## Ag3AsS4 (I-42m), (100) surface, 14.1 Å film
r2SCAN meta-GGA results
valence band maximum below the vacuum level: 6.11 eV